Within PBEsol, TiHf₂NbSi₄ [Pmmm, No. 47] (-0.8% biaxial strain in the (100) plane) is found to have a lattice constant a of 3.737 Å, a lattice constant b of 4.502 Å, a lattice constant c of 7.489 Å, a density of 8.040 g/cm³, a mean distance to the nearest neighbour of 2.619 Å and a shortest distance from Si to its first shell of neighbours of 2.578 Å. Within r2SCAN, Sn₂BiTaO₆ [Amm2, No. 38] is found to have a volume of 16.4 Å³ per atom.